* H at an interstitial site in low-density amorphous InGaZnO₄, ρ = 5.53 g cm⁻³, number of atoms: 168, sample index: 4, Fermi level: CBM, reference: ½H₂: HSE06 (relaxed in HSE06) (remark: a learned potential made the glass; the activation energy is too high, to judge by measurements; corrected for the glass's own relaxation) sum of the lowest formation energy and the long-range migration barrier, charge +1 0.39 eV